{"compound": "SnS-type monolayer of Sn2SSe (Sn and S above, Sn and Se below)", "system": "uniform polarization reversal at fixed lattice, s is the path length over all atoms", "method": "r2SCAN+rVV10", "remark": "not checked against measurements", "energy at s = 0.09 Å relative to the initial state [meV per 4-atom cell]": 6.1, "energy at s = 0.23 Å relative to the initial state [meV per 4-atom cell]": 45.0, "energy at s = 0.34 Å relative to the initial state [meV per 4-atom cell]": 83.9, "energy at s = 0.46 Å relative to the initial state [meV per 4-atom cell]": 109.2, "energy at s = 0.57 Å relative to the initial state [meV per 4-atom cell]": 117.9}